DFT results

A C atom (in C4H13NSi2; bonded to 3 H and Si; one of 4 alike) of reacted SiMe3(NHSiMe3) (split into C4H13NSi2 (on Ir) and 2 × CH3 (on Ir)) on clean (111) surface of iridium (coverage 0.98 per nm²) was studied in PBEsol ΔSCF on r2SCAN+rVV10 geometries (remark: not checked against measurements; other products may be lower; a charge-transfer final state, so the main line may lie higher), where its core-level C 1s binding-energy shift (relative to C bonded to 3 H and Si in gaseous SiMe3(NHSiMe3), after adding the adsorbate-free surface's work function) equals 0.08 eV. Within PBEsol ΔSCF on r2SCAN+rVV10 geometries, a C atom (in C2H6N; bonded to 3 H and N; one of 2 alike) of the adsorbed product of the step Ta(NMe2)5 → Ta(NMe2)4* + NMe2* on bare m-HfO2(-111) surface (coverage 0.76 per nm²) (remark: not checked against measurements; the product may have lower forms) is found to have a core-level C 1s binding-energy shift relative to C bonded to 3 H and N in gaseous Ta(NMe2)5 of -0.56 eV.